First-principles data

PET-OMAD-S (machine-learned potential) predicts that orthorhombic Sr2ZnS3 (space group Pnma) ((001)-plane biaxial strain: -2.4%) has a V/N of 22.1 Å³/atom.
DFT-PBEsol predicts that triclinic ordered GaP0.25As0.5Sb0.25 (space group P1) (P1-type order, 80% pairs of dissimilar atoms) has a calculated bandgap of 0.28 eV.
SCAN predicts that monoclinic Mg2CdCaTe4 (space group Cm) (remark: doubtful) has a hole conductivity effective mass (directional harmonic mean) of 0.663 m₀.
HSE06@PBE gives SnSi3 (space group R3m) a calculated bandgap of 0.68 eV.
DFT-PBEsol gives rhombohedral Sc4IrPtGa2 (space group R-3m) ((0001)-plane biaxial strain: +1.6%) a lattice strain Δd/d_0 of the (0001) planes of -1.156 %.
Tersoff (force field) gives hexagonal ordered Si0.5Ge0.5 (space group P6_3mc) (P63mc before relaxation) an elastic stiffness coefficient c44 of 51.36 GPa.
DFT-PBE gives L12 Ni3Pd an E_form of 0.03 eV per atom.
DFT-PBEsol predicts that monoclinic Nb3AsP2 (space group Cm) (Cm-type order, 50% pairs of dissimilar atoms) has a V/N of 16.1 Å³/atom.
DFT-HSE06 gives ScCdInO4 (space group R3m) a calculated bandgap of 2.69 eV.
PW91 predicts that trigonal Zr6C5N (space group P-3m1) (remark: doubtful: it includes the strain energy of another functional's geometry) has an E_form of -1.12 eV per atom.
DFT-PBE predicts that tetragonal ordered TiGaSn0.5Ge0.5 (space group P4mm) ((001)-plane biaxial strain: -3.6%) has a calculated bandgap of 0.00 eV.
PET-OMAD-S (machine-learned potential) gives tetragonal PbSiGe2 (space group P-4m2) (remark: without LO-TO splitting) a highest Γ-point phonon frequency of 346 cm-1.